HfSiO4 (I41/amd, No. 141), Y-on-Hf substitution adjacent to a Si-on-Hf antisite defect, charge -1, Cs symmetry by RPBE at r2SCAN's lattice => mean bond length d_Si–O from the defect Si to its 4 nearest O atoms (96-atom host supercell, 1×1×1 k-mesh) 1.800 Å
monoclinic ZrO2 (P21/c), Si on Zr's site next to Y on Zr's site, charge -1, C1 symmetry by r2SCAN meta-GGA => average distance between the defect Si atom and 4 neighboring O atoms 1.656 Å, net spin magnetic moment 0 Bohr magnetons
tetragonal GeO2, Si-on-Ge substitution adjacent to a Sb-on-Ge substitution, charge +1, C2v symmetry by RPBE at r2SCAN's lattice => average distance between the defect Si atom and 4 neighboring O atoms 1.783 Å